Simulation summary

r2SCAN+U run on Ba2CeNiO5 in Cmc21 finished: net magnetic moment = 0.00 μB per atom
r2SCAN run on monoclinic rubidium potassium copper fluoride (RbK2CuF8) in P2/m, #10 finished: electron density of states mass = 22 m_e, effective density of conduction states at 300 K = 2.6e+21 per cm³, distance to the next conduction band of its spin = 0.53 eV, hole density of states mass = 25 m_e, effective density of valence states at 300 K = 3.2e+21 per cm³, distance to the next valence band of its spin = 0.39 eV
r2SCAN+U+rVV10 run on trigonal potassium lithium manganese bromide (K3LiMn2Br9) in P-3m1, #164 finished: states at the Fermi level per eV per atom of its element (Mn 3d) = 0.22, states at the Fermi level per eV per atom of its element (Br 4p) = 0.15
HSE06 run on trigonal mercury rhenium oxide (HgRe2O8) in P-3, #147 finished: computed least direct gap = 4.52 eV, computed band gap with spin-orbit coupling = 4.33 eV, computed least direct gap with spin-orbit coupling = 4.44 eV